crystal  symmetry  system  theory  remark  result
α-cristobalite SiO2(101) with a single-silanol density of 4.9 nm⁻²  -  band of the bend of OH bonded to Si (mixed with the Si-O stretch of OH bonded to Si; motion of the slab's own bonds; 4 modes per cell) at the reacting site before the step O-H* + HfCp2Cl2 → O-Hf(C5H5)2Cl* + HCl, cell covering 1.6 square nanometres  r2SCAN+rVV10  such values missed their lab check in r2SCAN+rVV10  intensity-weighted band center in the harmonic approximation 984 cm⁻¹
InGaZnO4 (amorphous, surface OH: 6.9 nm⁻²)  -  band of the Si-H stretch of SiH3 bonded to O (the highest in wavenumber of 3 such; one mode per cell) at the reacting site before the step O-SiH3* + H2O → O-SiH2(OH)* + H2 (earlier: SiH3(NiPr2) binds at O-H and loses NiPr2 as HNiPr2), cell covering 1.2 square nanometres  PBEsol  such values missed their lab check in r2SCAN+rVV10; one small patch, and a learned potential made the glass  harm. freq. 2156 cm⁻¹
4H-SiC  P6_3mc  Si-on-C antisite neighboring substitutional Cl on the C site, 4H polytype, charge +2, Cs symmetry, local vibrational mode: the 2nd highest of 2, in a phonon gap  r2SCAN  its lab check passed, but had no case like this  harm. freq. 687 cm⁻¹; harmonic frequency with the defect's ²⁸Si replaced by ³⁰Si 676 cm⁻¹
OH/H-terminated GaAs(110) (one OH on each surface Ga, one H on each surface As)  -  gain peak (mostly the O-H stretch of OH bonded to Ga; the higher in wavenumber of 2 such) in the infrared difference spectrum (after less before, reacting groups only, field normal to the surface, 20 cm-1 line width) of the step O-H* + MoO2Cl2 → O-MoO2Cl* + HCl, cell covering 1.4 square nanometres  r2SCAN+rVV10  the product may have lower forms  harm. freq. 3797 cm⁻¹
bare Mo(110)  -  band of the symmetric C-H stretch of CH3 bonded to Pt (one mode per cell) at the reacting site after the step Pt(MeCp)Me3 → Pt(MeCp)Me2* + Me*, 1.1 nm² cell  rev-vdW-DF2  such values missed their lab check in r2SCAN+rVV10; other bonds also changed, which the equation doesn't show; the product may have lower forms  harm. freq. 2916 cm⁻¹
NH2/H-terminated AlN(10-10) (one NH2 on each surface Al, one H on each surface N)  -  band of the symmetric Si-C stretch of CH3 bonded to Si (the higher in wavenumber of 2 such; one mode per cell) at the reacting site after the step N-H* + SiMe3(NMe2) → N-SiMe3* + HNMe2, cell covering 0.9 square nanometres  r2SCAN+rVV10  the product may have lower forms; less sure, as it couples to atoms that were held  harm. freq. 638 cm⁻¹
bare Ru(0001)  -  band of the Si-C stretch of CH3 bonded to Si (mixed with the rock of CH3 bonded to Si; the higher in wavenumber of 2 such; one mode per cell) at the reacting site after the step SiMe3* → SiMe2* + Me* (earlier: SiMe3(NMe2) dissociates at its bond to NMe2), 1.0 nm² cell  r2SCAN+rVV10  such values missed their lab check in r2SCAN+rVV10; the product may have lower forms  harm. freq. 659 cm⁻¹
C-type Y2O3  -  substitutional Zr on the Y site neighboring substitutional Si on the Y site, charge -2, C1 symmetry, local vibrational mode: the only one found about its light atoms, mainly a stretch of O-Si  PBEsol at r2SCAN's lattice  its lab check passed, but had no case like this  harm. freq. 636 cm⁻¹